Simulation summary

## TaBr5 (C2/m)
r²SCAN+rVV10 results
average Bader volume of Ta: 12.3 Å^3
average Bader volume of Br: 34.5 Å^3

## PaSr2Tl3Te6 (C2/m)
r²SCAN+rVV10 results
average Bader volume of Tl: 33.0 Å^3
average Bader volume of Sr: 20.6 Å^3
average Bader volume of Pa: 22.5 Å^3
average Bader volume of Te: 46.4 Å^3

## IrFeMn2 (I-4m2)
r²SCAN results
average Bader volume of Mn: 11.0 Å^3
average Bader volume of Fe: 11.5 Å^3
average Bader volume of Ir: 20.3 Å^3

## LaAg4Al8 (I4/mmm)
r²SCAN results
average Bader volume of La: 22.6 Å^3
average Bader volume of Ag: 22.4 Å^3
average Bader volume of Al: 15.0 Å^3